DFT results

SiH<sub>2</sub>BrI system by VASP (PBE-MBD) → lattice energy 46.3 kJ/mol, molar volume 74.0 cm³/mol
CH<sub>2</sub>Br<sub>2</sub> system by VASP (vdW-DF2) → lattice energy 57.7 kJ/mol
SiF<sub>2</sub>BrI system by r2SCAN-D4 → lattice energy 46.5 kJ/mol, molar volume 80.9 cm³/mol, density 3.37 g/cm³
CH<sub>2</sub>I<sub>2</sub> system by VASP (vdW-DF2) → lattice energy 68.6 kJ/mol
CFBr2(CH3) by VASP (vdW-DF2) → lattice energy 60.1 kJ/mol, molar volume 80.2 cm³/mol
SnHBr(CH3)2 by r2SCAN-D4 → lattice energy 70.6 kJ/mol, molar volume 82.1 cm³/mol
CHI3 by VASP (PBE-TS) → lattice energy 79.6 kJ/mol, molar volume 92.5 cm³/mol
CI<sub>2</sub>(CH<sub>3</sub>)(CN) system by VASP (PBE-TS) → lattice energy 81.3 kJ/mol, molar volume 98.6 cm³/mol
SiHFBr(CH<sub>3</sub>) system by VASP (PBE-MBD) → lattice energy 41.8 kJ/mol, molar volume 70.4 cm³/mol